First-principles data

amorphous In-Ga-Zn oxide (In:Ga:Zn = 3:1:2), O atom (bonded to 1 In, 1 Ga and 1 Zn; 3.12 Å from the defect) at interstitial H (charge -1; as a hydroxyl; nearest metals In at 2.6 Å, In at 2.6 Å, Ga at 2.7 Å, Zn at 2.8 Å and In at 3.1 Å)
functional: LAK on r2SCAN geometries
remark: such values missed their lab check; a learned potential made the glass; it may ionize in a larger cell; metals trap two of the electrons, and in HSE06 such forms are almost never as stable as charge +1
quadrupole coupling C_Q of ¹⁷O: 4.27 MHz

amorphous InGaZnO4 (cooled at 3 K/ps), O atom (bonded to 3 In and 1 Ga at 2.02 to 2.29 Å), defect-free, quenched sample 8
functional: r2SCAN with semicore states
remark: such values missed their lab check; a learned potential made the glass
quadrupole coupling C_Q of ¹⁷O: 3.19 MHz

amorphous In-Ga-Zn oxide (In:Ga:Zn = 2:1:3), O atom (bonded to 2 Ga and 1 Zn at 1.82 to 1.98 Å), defect-free, quenched sample 2
functional: LAK on r2SCAN geometries
remark: such values missed their lab check; a learned potential made the glass
quadrupole coupling C_Q of ¹⁷O: 4.06 MHz

amorphous In-Ga-Zn oxide (In:Ga:Zn = 5:1:6), O atom (bonded to 3 In; 3.16 Å from the defect) at an O vacancy (charge 0; the missing O was bonded to 2 In and 2 Zn; nearest metals In at 1.4 Å, Zn at 2.2 Å, Zn at 2.6 Å, Zn at 2.6 Å and In at 2.7 Å)
functional: DFT (r2SCAN)
remark: such values missed their lab check; a learned potential made the glass
quadrupole coupling C_Q of ¹⁷O: 4.75 MHz
field-gradient asymmetry η: 0.34

a-InGaZnO (In:Ga:Zn = 4:2:3), O atom (bonded to 1 Ga and 2 Zn at 1.78 to 1.97 Å), quenched structure 5, no defects
functional: HSE06 on r2SCAN geometries
remark: such values missed their lab check; a learned potential made the glass; the sign means little, as η is near 1
quadrupole coupling C_Q of ¹⁷O: 4.03 MHz

amorphous form of Ga2O3, O atom (bonded to 3 Ga; 2.96 Å from the defect) (the lower in coupling of 2 such) at an O vacancy (charge 0; the missing O was bonded to 3 Ga; nearest metals Ga at 1.2 Å, Ga at 1.9 Å, Ga at 2.5 Å, Ga at 3.3 Å and Ga at 3.4 Å)
functional: DFT (r2SCAN)
remark: such values missed their lab check; a learned potential made the glass; includes a lasting rearrangement of the glass
quadrupole coupling C_Q of ¹⁷O: 5.30 MHz
field-gradient asymmetry η: 0.26

amorphous In-Ga oxide (In:Ga = 3:1), O atom (bonded to 3 In and 1 Ga at 1.86 to 2.33 Å), defect-free, quenched sample 1
functional: r2SCAN with semicore states
remark: such values missed their lab check; a learned potential made the glass
quadrupole coupling C_Q of ¹⁷O: -3.19 MHz

amorphous In-Ga-Zn oxide (In:Ga:Zn = 2:1:2), O atom (bonded to 3 In and 1 Zn; 3.65 Å from the defect) at interstitial H (charge -1; as H on metal; nearest metals Zn at 1.7 Å, In at 1.8 Å, In at 2.4 Å, In at 3.1 Å and Zn at 3.6 Å)
functional: HSE06 on r2SCAN geometries
remark: such values missed their lab check; a learned potential made the glass; usually not the lowest form at this charge
quadrupole coupling C_Q of ¹⁷O: 1.17 MHz

amorphous In-Ga-Zn oxide (In:Ga:Zn = 5:1:3), O atom (bonded to 2 In and 1 Ga; 3.79 Å from the defect) at interstitial H (charge +1; as a hydroxyl; nearest metals Zn at 2.4 Å, In at 2.7 Å, In at 2.9 Å, In at 2.9 Å and In at 2.9 Å)
functional: DFT (r2SCAN)
remark: such values missed their lab check; a learned potential made the glass; includes a lasting rearrangement of the glass
quadrupole coupling C_Q of ¹⁷O: 4.93 MHz
field-gradient asymmetry η: 0.53

amorphous In-Ga-Zn oxide (In:Ga:Zn = 1:3:6), O atom (bonded to 1 Ga and 3 Zn; to 1 Ga and 2 Zn without the defect; 2.55 Å from the defect) at interstitial H (charge -1; as H on metal; nearest metals Zn at 1.7 Å, Zn at 1.7 Å, Zn at 2.9 Å, Ga at 3.0 Å and Zn at 3.3 Å)
functional: HSE06 on r2SCAN geometries
remark: such values missed their lab check; a learned potential made the glass; usually not the lowest form at this charge; includes a lasting rearrangement of the glass; the sign means little, as η is near 1
quadrupole coupling C_Q of ¹⁷O: 2.50 MHz

a-In-Zn-O (cation ratio In:Zn = 1:2), O atom (bonded to 1 In and 3 Zn; 2.90 Å from the defect) at an O vacancy (charge 0; the missing O was bonded to 2 In and 2 Zn; nearest metals Zn at 1.7 Å, In at 1.8 Å, In at 2.1 Å, Zn at 2.9 Å and Zn at 3.5 Å)
functional: HSE06 on r2SCAN geometries
remark: such values missed their lab check; a learned potential made the glass; it may ionize in a larger cell; the sign means little, as η is near 1
quadrupole coupling C_Q of ¹⁷O: -2.87 MHz

amorphous In-Ga-Zn oxide (In:Ga:Zn = 1:1:2), O atom (bonded to 1 In, 1 Ga and 1 Zn; 2.83 Å from the defect) at an O vacancy holding two H (charge 0; as two H on metals; the missing O was bonded to 1 In, 1 Ga and 2 Zn; nearest metals In at 1.9 Å, Zn at 2.4 Å, Zn at 2.4 Å, Ga at 2.7 Å and Zn at 3.4 Å)
functional: HSE06 on r2SCAN geometries
remark: such values missed their lab check; a learned potential made the glass; includes a lasting rearrangement of the glass
quadrupole coupling C_Q of ¹⁷O: 5.25 MHz